a bilayer of α-In2Se3-type In2Te3 (fourfold side down) on α-In2Se3-type In2Te3 (fourfold side up) midway between AcBbA BaAcB and AcBbA CbBaC stacking (stacking written from the bottom layer up, anion sites capitalized) was studied in r2SCAN+rVV10 (remark: not checked against measurements), where its energy relative to AcBbA BaAcB stacking equals 21.19 meV per unit cell and its interlayer spacing between the facing atomic planes equals 3.545 Å.